| Crystal | Case | Theory | Remark | ⁷¹Ga quadrupole coupling C_Q (eQV_zz/h) [MHz] | Asymmetry η$_Q$ of the quadrupole coupling tensor |
|---|---|---|---|---|---|
| amorphous InGaZnO4 | Ga atom (bonded to 5 O; 3.24 Å from the defect) at an O vacancy (charge 0; the missing O was bonded to 2 Ga and 1 Zn; nearest metals Ga at 2.3 Å, Zn at 2.7 Å, Ga at 3.1 Å, Ga at 3.2 Å and Zn at 3.5 Å) | DFT-r2SCAN | such values missed their lab check; a learned potential made the glass; includes a lasting rearrangement of the glass; the sign means little, as η is near 1 | 10.8 | 0.99 |